DFT results

Formula, System, Method, Remark, Result
Si(100)-2×1 surface with one NH2 and one H per dimer and all NH2 groups aligned on one side of the row, "reaction N-H* + Ti(NMe2)4 → N-Ti(NMe2)3* + HNMe2 (first ligand exchange), simulation cell of area 1.18 nm²", transition-state theory on rev-vdW-DF2//r2SCAN+rVV10, r2SCAN+rVV10 missed its lab check on barriers, log10 of the rate constant (s⁻¹) for reaction from the adsorbed state at 100 °C 6.3; log10 of the rate constant (s⁻¹) for reaction from the adsorbed state at 200 °C 7.7; log10 of the rate constant (s⁻¹) for reaction from the adsorbed state at 300 °C 8.6; log10 of the rate constant (s⁻¹) for reaction from the adsorbed state at 400 °C 9.3
"In-Ga-Zn oxide (amorphous, 3:1:2 metal atomic ratio)", "O atom (bonded to 3 In; 3.02 Å from the defect) at interstitial H (charge -1; as H on metal; nearest metals In at 1.8 Å, Zn at 2.0 Å, Ga at 2.7 Å, In at 2.8 Å and Zn at 2.9 Å)", DFT (r2SCAN), "not checked against measurements; a learned potential made the glass; usually not the lowest form at this charge; includes a lasting rearrangement of the glass; without the cell's charged background, about 0.2 eV higher per unit of positive charge; with the core hole its sign may differ", "ΔEB(O 1s, initial state) with respect to the pristine-film O average -0.15 eV; O 1s binding energy shift in the initial-state approximation, relative to the same atom without the defect -0.15 eV"
"fluorinated wurtzite ZnO(0001), with 5.6 bridging F per nm²", "recoil ejection of ZnF from the surface, outward-normal kick to the whole ZnF group incl. shared ligands, 3 Zn-O, 1 Zn-F and 2 F-Zn bonds to the surface, Zn 1.10 Å below the highest atom, 1.08 nm² cell, 0 K", RPBE on r2SCAN geometries, not checked against measurements, frozen-geometry removal energy E_rem of neutral ZnF 6.30 eV
an O vacancy near the interface of amorphous La2O3 on amorphous SiO2, "6.1 Å into the amorphous La2O3 from interface 1, at a site bonded to 4 La", DFT (r2SCAN), one site in one model; a lower electronic state wasn't relaxed; a nearby site is lower; a lower state of another sort isn't counted; includes a wider rearrangement of the stack; not converged with the cell's size; a lower structure may be missing; the same calculation in HSE06 missed its lab check, effective U for charge state +1 0.63 eV
amorphous InGaZnO4 cooled from the melt at 3 K/ps, "O atom (bonded to 1 In, 1 Ga and 1 Zn; 2.51 Å from the defect) at an O vacancy holding one H (charge -1; as H on metal; the missing O was bonded to 1 In, 1 Ga and 1 Zn; nearest metals Ga at 1.6 Å, In at 1.9 Å, Zn at 1.9 Å, Ga at 3.2 Å and In at 3.5 Å)", HSE06 on r2SCAN geometries, "such values missed their lab check; a learned potential made the glass; metals trap two of the electrons, and in HSE06 such forms are almost never as stable as charge +1; includes a lasting rearrangement of the glass; the sign means little, as η is near 1", oxygen-17 quadrupolar coupling C_Q -3.57 MHz
"In-Ga-Zn oxide (amorphous, 10:1:1 metal atomic ratio)", "In atom (bonded to 5 O; 2.71 Å from the defect) at interstitial H (charge -1; as a hydroxyl; nearest metals In at 2.4 Å, In at 2.5 Å, In at 2.7 Å, In at 2.9 Å and Ga at 3.2 Å)", LAK on r2SCAN geometries, "such values missed their lab check, which had only other elements; a learned potential made the glass; it may ionize in a larger cell; metals trap two of the electrons, and in HSE06 such forms are almost never as stable as charge +1; includes a lasting rearrangement of the glass", QCC C_Q for In-115 374 MHz
a-SiO2 with 2.1 OSi(CH3)3 and 2.1 OH per nm², "one impact of a neutral 25 eV Ar atom, θ = 0°, aim point 0.1 Å from the topmost Si atom, impact parameters 1.55 Å to H at 1.8 Å above the top and 1.67 Å to H at 1.9 Å above the top, T = 0 K, at peak force on the projectile", r2SCAN molecular dynamics, "the total energy wasn't well conserved; one trajectory, not a mean; a learned potential made the glass", Ek(projectile) 5.13 eV
"initially bare TiN(100), after 11.2 exchanges per nm² of N for 2 O", "one impact of a neutral 25 eV Ar atom, incident along the normal, aimed at a point 0.1 Å from the highest Ti atom, on a line that passes 0.10 Å from Ti at the top and 1.69 Å from O 0.4 Å above the top, slab at 0 K, depths below the host's highest atom, negative above it", r2SCAN molecular dynamics, "one trajectory, not a mean", projectile kinetic energy at 46.7 fs 2.43 eV; projectile kinetic energy at 63.4 fs 2.82 eV; projectile kinetic energy at 81.5 fs 2.86 eV; projectile kinetic energy at 98.3 fs 2.84 eV